Calculated properties

We ran r2SCAN on G-phase Co$_{16}$Si$_7$Ti$_6$ (remark: metallic, and in good metals electrons carry most of the heat) and found that its B/G ratio is 1.64, its speed of longitudinal sound waves is 7.22 km/s, its shear-wave speed c$_s$ is 4.19 km/s, its average acoustic velocity is 4.65 km/s, its T$_D$ is 610 K and its amorphous limit of the lattice thermal conductivity is 1.7 W/m-K. When intermetallic Cr$_3$CoNi$_{12}$ [No. 123] is calculated with r2SCAN, the ΔH$_f$ is 0.03 eV atom⁻¹.